Computed values

1. aqueous cleavage of the Si-O bond of Si(OH)-O at a corner of the cube Si8O12, whose other corners bear H (a cluster model of SiO2) by HF, 3 additional explicit water molecules, 1 M etchant, associative mechanism: ωB97M-V/SMD//B3LYP-D4 (remark: this method missed its lab check) activation free energy at 25 °C (largest rise from the reactants or any earlier minimum) 59.9 kJ/mol, log10 k (Eyring, per bond, k in s⁻¹, 25 °C, 1 M etchant) 2.3, per-bond log_10(k<sub>TST</sub>/L mol⁻¹ s⁻¹) at 25 °C in the dilute limit 2.3
2. single Rh atom on free-standing monolayer 1H-MoSe<sub>2</sub> with one Se of the top layer substituted by O, at the site where it settles coming from above: r2SCAN+rVV10 (remark: this method missed its lab check) height relative to the layer mid-plane (negative below) 2.65 Å
3. perovskite cell of 4 SrTiO<sub>3</sub> units with co-substitution of 1 Sr by La and 1 Ti by Al, film orientation: (001), biaxial strain: +2%, space group: P1, configuration: lowest in energy found: LDA (remark: not checked against measurements; for one orientation of the dopants; its symmetry isn't settled) energy of the strained cell relative to the stress-free cell 56.6 meV per formula unit, in-plane stress (σ<sub>xx</sub> + σ<sub>yy</sub>)/2 (tensile positive) 6.6 GPa
4. uncovered TiN(100) vs. amorphous Si<sub>3</sub>N<sub>4</sub> functionalized with NH<sub>2</sub> at 4.3/nm² and NH at 4.3/nm², initial uptake of tricarbonyl(trimethylenemethane)ruthenium after the inhibitor hexanethiol (100 Pa; a full layer wherever it stays), precursor partial pressure 10 Pa: transition-state theory on r2SCAN+rVV10 (no better than guessing on published processes) (remark: this method missed its lab check on sticking probabilities; first steps on ideal surfaces, not a film's selectivity; one patch of a glass that a learned potential made; the limits are for a further step that takes 1 s or no time; the slab has a lower form; this approach missed its lab check on selectivity; uptake on Si3N4 is rough; uptake on TiN(100) may be too low) lower end of the estimated range of log10 of the TiN(100) versus Si<sub>3</sub>N<sub>4</sub> uptake-rate ratio at 150 °C -74.0, lower end of the estimated range of log10 of the TiN(100) versus Si<sub>3</sub>N<sub>4</sub> uptake-rate ratio at 250 °C -60.2, lower end of the estimated range of log10 of the TiN(100) versus Si<sub>3</sub>N<sub>4</sub> uptake-rate ratio at 350 °C -50.8, upper limit of the base-10 logarithm of the uptake rate on TiN(100) relative to Si<sub>3</sub>N<sub>4</sub> at 150 °C -69.9, upper limit of the base-10 logarithm of the uptake rate on TiN(100) relative to Si<sub>3</sub>N<sub>4</sub> at 250 °C -55.2, upper limit of the base-10 logarithm of the uptake rate on TiN(100) relative to Si<sub>3</sub>N<sub>4</sub> at 350 °C -46.7